First-principles data

compound, symmetry, case, theory, remark, result
CdHgZn₂S₄, P3m1, +1% (101̄0) biaxial strain, Stillinger-Weber (force field), without LO-TO splitting, highest Γ-point phonon frequency 442 cm^-1
ZrC, P6₃mc, -, PET-OMat-S (machine-learned potential), -, frequency of the lowest Γ-point optical mode (negative values denote imaginary frequencies) 102.8 cm^-1
B₄N₃P, Amm2, -, HSE06 hybrid DFT, -, calculated smallest valence-to-conduction band gap at the same k-point 1.318 eV
K₂S₂O₄ClF, Pm, -, DFT-LDA, doubtful: it relaxed to a cell whose proportions differ from the given one's by over 8%, average electron effective mass 0.33 m₀
PbHf₂SiO₈, P3m1, under 8 GPa, DFT (PBE), -, calculated bandgap energy 2.8 eV
Mo2SSe2Te, Pm, -, r2SCAN meta-GGA, doubtful: it includes the strain energy of another functional's geometry, formation energy -0.7 eV per atom
HfZrSn₂S₈, -, 2D form, HSE06 hybrid DFT, -, calculated smallest valence-to-conduction band gap at the same k-point 2.412 eV
Ta₂InSnS₄, P6̄m2, -, PET-OMat-S (machine-learned potential), -, V/N 21 Å³ per atom
α-Zr, -, -3.6% (0001) biaxial strain, r2SCAN meta-GGA, -, electronic DOS in a window of about ±0.2 eV centered on the Fermi energy 0.889 states/eV per atom; avg. Fermi velocity vF 3.610 10⁵ m/s; energy relative to the unstrained structure 32.97 meV per atom; average in-plane stress (tensile positive) -5.994 GPa
PtNiSi₄, R3̄m, -, DFT (PBE), -, electronic DOS in a window of about ±0.2 eV centered on the Fermi energy 0.336 states/eV per atom
AuO₂, P4₂/mnm, -, DFT (PBE), doubtful: it includes the strain energy of another functional's geometry, relative energy vs. the Fd3̄m polymorph -143.0 meV per atom
Sn3GeSSe7, -, sheet, r2SCAN meta-GGA, -, ionisation energy 6.2 eV
K2SbNbO6, P4/mmm, at 20 GPa, HSE06@PBE, -, calculated smallest valence-to-conduction band gap at the same k-point 4.219 eV
rhombohedral BaTiO3, R3m, "+1.6% biaxial strain in the (0001) plane, other dimensions held", DFT (PBE), -, mean NN distance 2.051 angstrom; shortest bond length from Ti to its first coordination sphere 1.863 angstrom; distance from Ti to its farthest first-shell neighbor 1.863 angstrom
Zn₂As₂O₇, C2/m, +2% strain applied along the [010] axis, r2SCAN meta-GGA, -, average electron effective mass 0.30 m₀
Sn₂HfTiO₆, I4mm, in the Ge₂HfTiO₆ lattice, r2SCAN meta-GGA, without LO-TO splitting, highest Γ-point phonon frequency 844 cm^-1
InGaAlAs₃, P3m1, -, mBJ, -, directional harmonic mean hole mass ⟨1/mh*⟩⁻¹ 0.215 m₀
PbNi₂O₃, Cmmm, -, MACE-MPA-0 (machine-learned potential), doubtful: it relaxed to a cell whose proportions differ from the given one's by over 8%; without LO-TO splitting, highest Γ-point phonon frequency 439 cm^-1
InAlPAs, P4̄m2, -, GFN1-xTB (tight binding), -, V/N 24 Å³ per atom
WMo, Amm2, "+1.5% uniaxial strain along [010], other dimensions held", DFT-LDA, -, electronic DOS in a window of about ±0.2 eV centered on the Fermi energy 0.541 states/eV per atom
ZrNbW₂N₄, Pmm2, -1.5% (001) biaxial strain, DFT (PBEsol), -, V/N 10 Å³ per atom
ordered AlP₀.₅As₀.₅, R3m, +0.75% (112̄0) biaxial strain, DFT (PBEsol), without LO-TO splitting, highest Γ-point phonon frequency 409 cm^-1
YReSi, P4/nmm, -, r2SCAN meta-GGA, -, electronic DOS in a window of about ±0.2 eV centered on the Fermi energy 0.763 states/eV per atom
ordered Hf₀.₅Ti₀.₅S₂, P3̄m1, -1.2% strain applied along the [0001] axis, r²SCAN+rVV10, -, frequency of the lowest Γ-point optical mode (negative values denote imaginary frequencies) 34.09 cm^-1